First-principles data

Task: estimate the r2SCAN result for Zr2Mn4P3 (P-62m).
Answer: volume per atom 13.9 Å³/atom